First-principles data

Formula & Method & Minimum distance across the interface d_min [Å] & Interfacial dipole [eV] \\
\hline
α-MoGe2(101)/half-Heusler NbFeSb(110) & r2SCAN+rVV10 & 2.53 & 0.75 \\
R-3m Pt2Te3(0001) on F-43m SiC(110) & r2SCAN+rVV10 & 2.28 & -0.33 \\
Im-3m Mo(110) on Im-3 IrP3(100) & r2SCAN+rVV10 & 2.32 & -0.50 \\
orthorhombic Ag3Sn(001)/tetragonal NbO2(100) & r2SCAN+rVV10 & 2.19 & 0.63 \\